Computed values

Q: What does r2SCAN give for CdPtPuO6 in P-31c?
A: The mean Bader basin volume (Cd) is 14.4 Å³, the mean Bader basin volume (Pt) is 12.4 Å³, the mean Bader basin volume (Pu) is 14.0 Å³ and the mean Bader basin volume (O) is 13.0 Å³.